First-principles data

CNH* → CN* + H* on Co/Si-terminated CoSi(100) by r2SCAN+rVV10//rev-vdW-DF2 (remark: not checked against measurements; the slab's lower magnetic state isn't used) → reaction energy with each species adsorbed separately 0.31 eV
monoclinic hafnium dioxide, Cr-on-Hf substitution, total magnetization (μB): 3 for q = -1, 4 for q = -2 by r2SCAN meta-GGA (remark: one vibration describes it poorly; such values missed their lab check) → Huang–Rhys factor in charge state -1, starting from the geometry of charge state -2 57, energy of the effective phonon mode at charge -1, 1D configuration coordinate for the -1/-2 transition 33 meV, energy of the effective phonon mode at charge -2, 1D configuration coordinate for the -1/-2 transition 21 meV
amorphous 2:3:1 indium-gallium-zinc oxide, H atom (of a hydroxyl; nearest O at 1.000 and 1.75 Å; its O has Ga at 2.01 Å (which has 5 O), Zn at 2.05 Å (5 O), Ga at 2.14 Å (5 O)) at interstitial H (charge -1; as a hydroxyl; nearest metals Zn at 2.5 Å, Ga at 2.5 Å, Ga at 2.6 Å, Ga at 2.8 Å and Ga at 3.2 Å) by HSE06 on r2SCAN geometries (remark: such values missed their lab check, which had only other elements; a learned potential made the glass; metals trap two of the electrons, and in HSE06 such forms are almost never as stable as charge +1) → ²H quadrupole coupling C_Q (eQV_zz/h) 0.194 MHz, EFG asymmetry parameter η 0.03
fluorine–antimony neutral-atom pair in isolation, pair potential normalized to the Coulomb repulsion of the bare nuclei, lowest electronic state obtained by scalar-relativistic r2SCAN (remark: not checked against measurements) → screening function of the repulsive pair potential at 1.1 Å 0.00722, screening function of the repulsive pair potential at 1.2 Å 0.00432, screening function of the repulsive pair potential at 1.3 Å 0.00233, screening function of the repulsive pair potential at 1.4 Å 0.000976, screening function of the repulsive pair potential at 1.5 Å 7.61e-05, screening function of the repulsive pair potential at 1.6 Å -0.000511
the gas-phase dissociative ionization e⁻ + CFI3 → CFI2⁺ + I + 2 e⁻ by ωB97M-V//ωB97X-D3(BJ) → thermochemical threshold at 0 K 9.43 eV
amorphous 5:1:3 indium-gallium-zinc oxide, H atom (neighbours In at 1.85 Å (which has 5 O), Zn at 1.90 Å (4 O); nearest O at 2.62 and 2.69 Å) at an O vacancy holding one H (charge -1; as H on metal; the missing O was bonded to 3 In and 1 Zn; nearest metals In at 1.7 Å, Zn at 2.1 Å, In at 2.5 Å, In at 2.6 Å and In at 3.4 Å) by HSE06 on r2SCAN geometries (remark: such values missed their lab check, which had only other elements; a learned potential made the glass; it may ionize in a larger cell; metals trap two of the electrons, and in HSE06 such forms are almost never as stable as charge +1) → ²H quadrupole coupling C_Q (eQV_zz/h) 0.036 MHz, EFG asymmetry parameter η 0.68
vacant O site near the boundary between non-crystalline Al2O3 and non-crystalline InGa3Zn2O8, z = 5.0 Å into a-InGa3Zn2O8 (z = 0 at interface 1), bonding neighbors: 2 Ga, 2 Zn by TASK (remark: one site in one model; shallow levels aren't counted; includes a wider rearrangement of the stack; a lower structure may be missing) → q(E_F = E_VBM), a-InGa3Zn2O8 2 e, q(E_F = E_CBM), a-InGa3Zn2O8 0.00 e
amorphous Al2O3 film surface with an areal OH density of 7.2/nm², reaction O-H* + MoO2Cl2 → O-MoO2Cl* + HCl at a full inhibitor layer of butyltrihydroxysilane (bound by Si(nBu)(OH)3 + OH* → SiC4H11O3* + H2O; 3.6 per nm²), surface cell area 1.11 nm², p = 10 Pa by transition-state theory on ωB97M-V//r2SCAN+rVV10 (remark: not checked against measurements; from a constrained structure, not a true saddle; one patch of a glass that a learned potential made; the separated products may be too high; the slab has a lower form; with estimated vibrations) → log10 of the net turnover frequency in s⁻¹ at 250 °C, neglecting competing reactions -3.0, log10 of the net turnover frequency in s⁻¹ at 400 °C, neglecting competing reactions -2.4, log10 of the net turnover frequency in s⁻¹ at 550 °C, neglecting competing reactions -1.9
gas-phase dissociative electron attachment e⁻ + Te(iPr)Cl → TeCl⁻ + iPr by r2SCAN-D4//ωB97X-D3(BJ) (remark: not checked against measurements) → thermochemical threshold at 0 K -0.36 eV
product complex of the gas-phase silylation Cu(acac)2 + Si2H6 → Cu(SiH3)(acac) + SiH3OC(CH3)(CHC(CH3)(O)), doublet; acac: acetylacetonate by ωB97X-D3(BJ) → r(Si–O) for the bond made in the reaction 1.70 Å, Mayer bond order for the silicon–oxygen bond established in the course of the reaction 1.01
Zn atom inserted into amorphous Al3O3N, E_F − E_VBM = E_g/2 by DD-PBE0 on r2SCAN geometries (remark: not checked against measurements; a learned potential made the glass) → ground-state charge state 2 e
bare Mo(110), ordered monolayer of the phosphonic acid C6H6F9O3P (R-PO(OH)2 → RPO3H* + ½ H2, R = 1H,1H,2H,2H-perfluorohexyl), 2.86 molecules per nm², 1 per cell by r2SCAN+rVV10 on rev-vdW-DF2 geometries (remark: this kind of calculation missed its lab check; such changes were mostly too negative) → ΔWF upon coating -0.84 eV
In-Zn-O in the amorphous phase (In:Zn at. ratio 1:1), O atom (of a hydroxyl; neighbours In at 2.15 Å (which has 6 O), In at 2.24 Å (5 O), In at 2.36 Å (6 O); H at 1.065 Å; 1.06 Å from the defect) at interstitial H (charge +1; as a hydroxyl; nearest metals In at 2.6 Å, In at 2.6 Å, In at 2.7 Å, In at 2.8 Å and In at 2.8 Å), broadened by 1 eV, energy scale aligned to the experimental peak of ZnO by r2SCAN with a full core hole (remark: such values missed their lab check; a learned potential made the glass; includes a lasting rearrangement of the glass) → O K-edge onset energy (σ = 0.25 Mb) 532.41 eV, O K-edge XAS centroid (528–548 eV) 539.41 eV, energy position of peak 1 of 2 in the O K-edge X-ray absorption near-edge structure 533.7 eV, O K-edge absorption peak energy (2nd of 2 peaks) 540.7 eV
amorphous 3:2:1 indium-gallium-zinc oxide, In atom (with a share of the trapped electrons; neighbours O at 2.16, 2.21 and 2.46 Å; nearest metal Ga at 3.00 Å; 1.43 Å from the defect) at an O vacancy (charge 0; the missing O was bonded to 3 In and 1 Ga; nearest metals In at 1.4 Å, Ga at 2.1 Å, In at 2.3 Å, In at 2.6 Å and Zn at 3.3 Å) by HSE06 on r2SCAN geometries (remark: such values missed their lab check, which had only other elements; a learned potential made the glass; it may ionize in a larger cell; the sign means little, as η is near 1) → ¹¹⁵In nuclear quadrupole coupling constant (C_Q) 286 MHz, EFG asymmetry parameter η 0.98
bare C54-TiSi2(001), O atom (bonded to C, and to Ti of the surface) of intact adsorbed CO, coverage 0.64 per nm² by PBEsol ΔSCF on r2SCAN+rVV10 geometries (remark: not checked against measurements; the thin slab distorts; the surface is metastable, as it has a lower form) → O 1s core-level shift (CLS) from O bound to C in gas-phase CO after conversion to the vacuum scale by adding the adsorbate-free surface's work function -8.11 eV
amorphous 1:1:4 indium-gallium-zinc oxide, Zn atom (bonded to 4 O at 1.96 to 2.06 Å), no defects, quench #4 by LAK on r2SCAN geometries (remark: such values missed their lab check; a learned potential made the glass) → C_Q(⁶⁷Zn) 23.1 MHz
monoclinic zirconium oxide, N-on-O substitution, charge 0, spin 1/2, on the O site with 3 Zr at a mean 2.09 Å, about C1 symmetry, nucleus: Zr with 6 O at 2.07 to 2.28 Å and 1 N at 2.12 Å, 2.12 Å from the atom with the most spin by PBEsol on HSE06 geometries (remark: this charge is never the stable one) → ⁹¹Zr nuclear quadrupole coupling constant (NQCC) -21.8 MHz, Voronoi spin population of the atom 0.006 electrons
bare W(110), reaction [C6H13S]* + Mo(CO)6 → [C6H13S]Mo(CO)5* + CO at a full inhibitor layer of hexanethiol (bound by HexSH → C6H13S* + ½ H2; 6.1 per nm²), less one molecule per cell,, 1.48 nm² cell, gas at 10 Pa by transition-state theory on optB88-vdW//r2SCAN+rVV10 (remark: not checked against measurements; a lower path may exist; from a constrained structure, not a true saddle; other bonds change too; the reference layer relaxed to a lower form; the top may be a constrained point on the way into the layer; with estimated vibrations) → log10 of the net turnover frequency in s⁻¹ at 150 °C, neglecting competing reactions -34.3, log10 of the net turnover frequency in s⁻¹ at 250 °C, neglecting competing reactions -27.9, log10 of the net turnover frequency in s⁻¹ at 350 °C, neglecting competing reactions -23.5
the reaction CNH* → NH* + C* on Si-terminated TaSi2(10-12) by harmonic transition-state theory on rev-vdW-DF2 (remark: this method missed its lab check on barriers; the barrier may be far too high, as the path may not begin at the reactant's lowest pose) → log10 of the forward rate constant in s⁻¹ at 200 °C 1.9, log10 of the forward rate constant in s⁻¹ at 300 °C 3.9, log10 of the forward rate constant in s⁻¹ at 400 °C 5.4
amorphous Ga2O3 (a-Ga2O3), Ga atom (bonded to 5 O at 1.88 to 2.04 Å), no defects, quench #1 by r2SCAN meta-GGA (remark: such values missed their lab check; a learned potential made the glass; the sign means little, as η is near 1) → ⁷¹Ga NMR quadrupolar coupling parameter C_Q -4.8 MHz, EFG asymmetry parameter η 0.98
Ag at the Cu(111)/α-Al2O3(0001) coincidence interface with Al-terminated α-Al2O3, one solute per 0.72 nm² of interface, lattice-matched at 13:4 surface cells with a 13.9° twist, mismatch strain of -4.2% and -4.2% taken up by Al2O3 by r2SCAN meta-GGA (remark: not checked against measurements; an idealized interface, with no sites tried inside the Al2O3; the cell's two interfaces act on each other across the thin layer; the fracture surfaces are metastable) → surface segregation energy, substitutional solute in bulk Cu to the Cu fracture surface, negative if bound -1.00 eV
amorphous In2O3 (a-In2O3), O atom (neighbours In at 2.04 Å (which has 5 O), In at 2.14 Å (5 O), In at 2.18 Å (5 O), In at 2.19 Å (6 O); 3.24 Å from the defect) at an O vacancy holding one H (charge +1; as H on metal; the missing O was bonded to 3 In; nearest metals In at 2.0 Å, In at 2.2 Å, In at 2.5 Å, In at 3.2 Å and In at 3.7 Å) by HSE06 ΔSCF on r2SCAN geometries (remark: not checked against measurements; a learned potential made the glass; without the cell's charged background, about 0.2 eV higher per unit of positive charge) → O 1s core-level binding energy shift relative to the O average in the defect-free film 0.45 eV
N_O in a-InGaZnO4, parent site O, CN = 3: Ga 1.82 Å, In 2.10 Å, In 2.11 Å, Fermi level: CBM, references: ½N2, ½O2 by HSE06 hybrid DFT (remark: a learned potential made the glass; not checked against measurements, and a related check on crystals missed; one site in one model) → energy required to form the defect in charge state +1 5.84 eV, energy required to form the defect in charge state -1 4.33 eV
beta-Si3N4 (P63/m), Mg on Si's site next to O on N's site, charge 0, spin 1/2, on the N site with 3 Si at a mean 1.74 Å, about C1 symmetry, nucleus: N with 3 Si at 1.74 to 1.77 Å, 2.85 Å from the atom with the most spin by HSE06 hybrid DFT → a_iso(¹⁴N) 6.45 MHz, ¹⁴N dipolar HFCC A_dip (A∥ = A_iso + 2A_dip) 5.19 MHz, quadrupolar coupling constant C_Q for nitrogen-14 -1.43 MHz, EFG asymmetry parameter η 0.08, Voronoi spin population of the atom 0.090 electrons, site-projected net spin of s character (PAW sphere) 0.003 electrons
SiH3CH3 adsorbed on Ru/Si-terminated CsCl-type RuSi(110) by optB88-vdW//rev-vdW-DF2 (remark: the same calculation in rev-vdW-DF2 missed its lab check) → surface binding energy of the adsorbate, E_b (negative if bound) -1.47 eV, ΔE_f (vs. CH4(g), SiH4(g), H2(g)) -1.22 eV
bare rutile SnO2(110), ordered monolayer of the phosphonic acid C18H39O3P (R-PO(OH)2 → RPO3H* + H*, R = octadecyl, H* on a surface anion), 3.11 molecules per square nanometre, with 2 in the computational cell by rev-vdW-DF2 (remark: not checked against measurements; sensitive to the slab's thickness; a proton has passed between the heads, so the equation gives their average form) → energy change per molecule on reaction of the gas with the uncoated surface (negative if energy is released) -4.67 eV, grafting energy per unit area from the vapour onto the ungrafted surface (negative = favourable) -14.5 eV/nm²
oxidative addition reaction Co(CO)2(NO) + Si2H6 → Co(SiH3)2(CO)2(NO) in the gas phase by ωB97X-D3(BJ) (remark: spin-contaminated) → S(TS) − ΣS(isolated starting reactants) at 298 K and 1 bar for step 1 of 2 on the singlet path -168.9 J/(mol K), zero-point vibrational energy (ZPVE) of the transition state relative to the separated reactants for singlet step 1 of 2 5.1 kJ/mol
Au (Fm-3m), interstitial S by r2SCAN meta-GGA (remark: not checked against measurements; may not be converged with the cell's size) → ΔE_f relative to the most stable S site 1.01 eV
CH3CH2O adsorbed on Rh(111) by RPBE//rev-vdW-DF2 (remark: the same calculation in rev-vdW-DF2 missed its lab check) → ΔE_f (vs. CH4(g), H2O(g), H2(g)) 2.33 eV
gaseous GeBr2I, name: dibromoiodogermyl radical by ωB97X-D3(BJ) → germanium–bromine distance (centre to ligand) 2.297 Å, interatomic distance d(Ge-I) 2.488 Å, Br–Ge–Br angle 108 °, angle Br-Ge-I 110 °
OH-covered a-SiO2 with 4.1 OH nm⁻², reaction O-H* + O-SiPh(OMe)2* → (O)2SiPh(OMe)* + MeOH (later ligand exchange; following O-H* + SiPh(OMe)3 → O-SiPh(OMe)2* + MeOH; the grafted Si is bonded to one O of the surface), 1.45 nm² supercell by transition-state theory on r2SCAN+rVV10 (remark: this method missed its lab check on barriers; a lower path may exist; may be largely strain; one patch of a glass that a learned potential made) → log10 of the rate constant in s⁻¹ at 100 °C -10.6, log10 of the rate constant in s⁻¹ at 200 °C -5.8, log10 of the rate constant in s⁻¹ at 300 °C -2.7, log10 of the rate constant in s⁻¹ at 400 °C -0.5
the gas-phase oxidative addition Rh(C2H4)Cp + H2O → RhH(C2H4)Cp(OH) by r2SCAN-D4//ωB97X-D3(BJ) (remark: the same calculation in ωB97M-V missed its lab check on activation energies) → 298 K activation enthalpy for the singlet channel measured from the separated-reactant asymptote 0.6 kJ/mol